Co8Pt (I4/mmm, tetragonal), uniaxially strained by -0.5% along [110] by MACE-MPA-0 (machine-learned potential) → energy relative to the unstrained cell 0.179 meV/atom, uniaxial stress, positive in tension -0.992 GPa
Mn2FePd6 (Fmmm, orthorhombic), +4.5% shear, axes [100] and [010] by EV93 (remark: not the ground state) → density of states within about 0.2 eV of the Fermi level 0.681 states/eV per atom, spin polarisation near the Fermi level -45.16 %, largest spin moment on one atom 3.800 μB
Au3AsS4 (Pmn21) by TPSS (remark: doubtful: the gap is so narrow that the bands may be inverted) → hole mass (harmonic mean over directions) 0.448 m_e
Cu5AgSe (P4/mmm, tetragonal) by PBEsol → volume 13.9 Å³/atom